{"formula": "amorphous InGaZnO_x (In/Ga/Zn molar ratio 1/4/1)", "case": "Ga atom (bonded to 4 O; 3.92 Å from the defect) at an O vacancy with one H 2.5 Å away (charge +1; as H on metal; the missing O was bonded to 3 Ga; the metals nearest to the vacant site are Ga at 1.8 Å, Ga at 2.2 Å, Ga at 2.3 Å, Zn at 2.8 Å and Ga at 3.1 Å)", "xc": "LAK on r2SCAN geometries", "remark": "such values missed their lab check; a learned potential made the glass", "⁷¹Ga quadrupolar coupling constant C_Q [MHz]": -14.7}